Computed values

| Compound | Space group | Case | Theory | Remark | Theoretical E_g [eV] |
|---|---|---|---|---|---|
| TiPt2Al | - | (110) film, about 8 Å thick, with Ga for the outermost Al | HSE06 | - | 0.00 |
| trigonal WAlO₄ | P-3m1 | - | AM05 | - | 3.27 |
| orthorhombic BaSr₃Pd | Cmc2₁ | - | vdW-DF3-opt2 | - | 0.00 |
| orthorhombic FrNa₂Bi(100) slab | Pmmn | 8.2 Å film | HSE06 | doubtful: the gap is so narrow that the bands may be crossed or inverted | 0.14 |
| CaCu₉Cd₂ | - | slab cut parallel to the (100) plane, about 8 Å thick, with Ag for the outermost Cd | HSE06 | - | 0.00 |
| monoclinic Hg₃SSe₂(010) slab | Cc | 19.3 Å film | HSE06 | - | 0.64 |
| VNiGa | P-6m2 | (11-20) surface, 4.1 Å film | HSE06 | - | 0.00 |
| cubic NiCuTe(110) slab | F-43m | 4.1 Å film | HSE06 | - | 0.00 |